First-principles data

crystal, space group, method, result
Rb3Rh2I9, P63/mmc, vdW-DF-cx, mean atomic volume 37.5 Å^3/atom
SnPbP2S6, "P21, monoclinic", DFT (r2SCAN), ρ 4.05 g/cm^3; formation energy with respect to competing phases 6 meV/atom; cohesive energy 3.52 eV per atom